Compound  Space group  Case  Theory  Remark  Result
tetragonal strontium hafnate  I4/mcm  Al<sub>Hf</sub> defect  r2SCAN with HSE06 band edges  further charges may be stable; The perfect crystal gains by a distortion that a defect or a carrier set off in another calculation, so it is probably unstable at 0 K, and these numbers are for the undistorted form  emission FWHM at 300 K for electron capture in charge state 0 0.68 eV
Hf<sub>2</sub>N<sub>2</sub>Se  P6<sub>3</sub>/mmc  Vac<sub>Hf</sub> defect, under the most favorable growth conditions for the defect  r2SCAN with HSE06 band edges  -  defect formation energy E^f for a mid-gap Fermi level 5.42 eV
C<sub>12</sub>H<sub>16</sub>CuN<sub>4</sub>O<sub>4</sub> (011)  P2<sub>1</sub>/c  top layer H, then 4 H (out of CH<sub>4</sub>), C (out of CH<sub>4</sub>) and C<sub>2</sub>H  r2SCAN+rVV10  -  m<sub>loc</sub> of the uppermost Cu sites 0.69 μ_B
AlAs<sub>0.631</sub>P<sub>0.369</sub>  F-43m  substitutionally disordered alloy  HSE06  -  theoretical bandgap 2.11 eV